Within r2SCAN meta-GGA, a DyRhIn₅(100) slab (space group P4/mmm) (terminated by DyRhIn₂ over 3 In) is found to have a work function of 4.09 eV.
Within r2SCAN meta-GGA, the (112) surface of EuCuIn4 (space group Cmcm) (ending in In over Cu) is found to have a work function of 3.93 eV.
a BaAg₃Al₂(110) slab (space group Cmcm) (terminated by half a layer of Ag over Ag) was studied in r2SCAN meta-GGA, where its work function equals 3.23 eV.
Within r2SCAN meta-GGA, a Pt₅SnP(100) slab (space group P4/mmm) (terminated by Pt₂Sn over Pt₃P) is found to have a work function of 4.49 eV.